Computed values

HSE06 run on wurtzite AlN (#186), nearest-neighbor Zn_{Al}–Zr_{Al} pair, charge -1, spin 1/2, about Cs symmetry, nucleus: Zr with 5 N at 1.99 to 2.70 Å, part of the defect and with the most spin (remark: not checked against measurements) finished: ⁹¹Zr quadrupole coupling constant CQ = -25.8 MHz, EFG asymmetry parameter η = 0.31
r2SCAN on HSE06 geometries run on 4H-SiC, nearest-neighbor S_{C}–Vac_{C} pair, 4H polytype, charge +1, spin 1/2, on the hexagonal site of C and the quasi-cubic site of C, about Cs symmetry, nucleus: C with 4 Si at 1.87 to 1.90 Å, 1.88 Å from the atom with the most spin, mean of 2 alike finished: spin density integrated over the atom's Voronoi cell = 0.070 electrons
HSE06 run on monoclinic ZrO2 (P21/c), Cl on O's site next to interstitial O, charge -2, spin 1/2, on the O site with 3 Zr at a mean 2.09 Å, about C1 symmetry, nucleus: Zr with 6 O at 2.11 to 2.28 Å and 1 Cl at 2.48 Å, with the most spin (remark: not checked against measurements) finished: ⁹¹Zr quadrupole coupling constant CQ = -27.8 MHz, EFG asymmetry parameter η = 0.77
G0W0@ωB97X-D3(BJ)//ωB97X-D3(BJ) run on gaseous Si(NsBu2), name: (di-sec-butylamido)silicon (remark: not checked against measurements) finished: vertical ionization energy from occupied level 1 (counted from the HOMO, degenerate levels as one) = 6.3 eV, vertical ionization energy from occupied level 2 (counted from the HOMO, degenerate levels as one) = 9.1 eV, vertical ionization energy from occupied level 3 (counted from the HOMO, degenerate levels as one) = 9.5 eV, vertical ionization energy from occupied level 4 (counted from the HOMO, degenerate levels as one) = 10.2 eV, vertical ionization energy from occupied level 5 (counted from the HOMO, degenerate levels as one) = 11.6 eV, vertical ionization energy from occupied level 6 (counted from the HOMO, degenerate levels as one) = 11.9 eV
r2SCAN+rVV10 run on a-Si:H with C_H = 10 at.% (simulation cell: H12Si108), reaction Si-Si + CH3OH → Si-OCH3 + H-Si of one molecule with one Si-Si bond, at one 2.43 Å bond picked for a low product, with the attacked Si bonded to 4 Si, and the leaving Si to 4 Si at angles of 62°, 91° and 119° to the bond, with the molecule beside it, before it reacts (remark: a learned potential made the glass) finished: interatomic distance between the attacked and leaving silicon atoms = 2.35 angstrom, Si–O distance (attacked atom to the molecule's O) = 4.23 angstrom, distance of the transferred hydrogen atom from the molecule's oxygen atom = 0.99 angstrom, r(leaving Si···transferred H) = 4.83 angstrom
DD-RSH-CAM run on zincblende ZnS, Ni_{Zn} center finished: nearest-neighbor Ni-S distance (charge state 0) = 2.34 angstrom, off-center distance of the Ni dopant, charge state 0 = 0.10 angstrom, nearest-neighbor Ni-S distance (charge state -1) = 2.31 angstrom, off-center distance of the Ni dopant, charge state -1 = 0.05 angstrom
r²SCAN run on a-GaZnO (Ga:Zn = 5:1), O atom (bonded to 4 Ga at 1.88 to 2.21 Å), quenched structure 5, no defects (remark: such values missed their lab check; a learned potential made the glass) finished: C_Q(¹⁷O) = 2.84 MHz, EFG asymmetry parameter η = 0.78
r2SCAN-D4//ωB97X-D3(BJ) run on gas-phase formation of Ta(CH3O)3I2 and HI from Ta(CH3O)2I3 and CH3OH by protonolysis (remark: the same calculation in ωB97M-V missed its lab check on activation energies) finished: enthalpy barrier at 298 K with respect to the free reactants on the singlet potential energy surface = -8.0 kJ/mol
r2SCAN on r2SCAN+rVV10 geometries run on Sb-substituted 2H-MoTe2 (P63/mmc, 1% of Te replaced, N_Sb = 2.6×10²⁰ cm⁻³), layered bulk, periodic dopants (q = 0), undoped r2SCAN+rVV10 cell, w/o SOC (remark: the same calculation in HSE06 missed its lab check; the sampled k-points may miss some valleys) finished: optical effective mass of the undoped host with the same number of holes in a jellium background = 1.31 mₑ, unscreened plasma energy of the pristine host with as many holes and a uniform compensating background charge = 0.523 eV
r²SCAN run on non-crystalline In–Ga–Zn oxide with [In]:[Ga]:[Zn] = 2:3:1, Ga atom (neighbours O at 1.80, 1.87, 1.87 and 1.88 Å; nearest metal Ga at 3.15 Å; 2.41 Å from the defect) at interstitial H (charge +1; as a hydroxyl; nearest metals Zn at 2.3 Å, Zn at 2.4 Å, Ga at 2.4 Å, Ga at 2.5 Å and In at 3.0 Å) (remark: not checked against measurements; a learned potential made the glass; without the cell's charged background, about 0.2 eV higher per unit of positive charge; with the core hole its sign may differ) finished: initial-state Ga 1s core-level binding energy shift relative to the Ga average in the defect-free film = 0.38 eV, initial-state chemical shift of the Ga 1s XPS binding energy from the same atom's defect-free value = 0.37 eV
r²SCAN run on a-InZnO (In:Zn = 1:2), O atom (bonded to 4 Zn; 2.88 Å from the defect) at interstitial H (charge -1; as a hydroxyl; nearest metals Zn at 2.7 Å, In at 2.7 Å, Zn at 2.8 Å, Zn at 3.1 Å and Zn at 3.1 Å) (remark: not checked against measurements; a learned potential made the glass; it may ionize in a larger cell; metals trap two of the electrons, and in HSE06 such forms are almost never as stable as charge +1; includes a lasting rearrangement of the glass; without the cell's charged background, about 0.2 eV higher per unit of positive charge; with the core hole its sign may differ) finished: initial-state O 1s core-level binding energy shift relative to the O average in the defect-free film = 0.02 eV, initial-state chemical shift of the O 1s XPS binding energy from the same atom's defect-free value = 0.01 eV
PBEsol run on hydroxylated m-HfO2(-111) with 2.3 terminal and 2.3 bridging OH groups per nm², band of the O-H stretch of OH bonded to Hf (one mode per cell) at the reacting site before the step O-H* + GaEt3 → O-GaEt2* + C2H6, 1.3 nm² surface cell (remark: such values missed their lab check in r2SCAN+rVV10) finished: band position (harmonic approximation) = 3704 cm^-1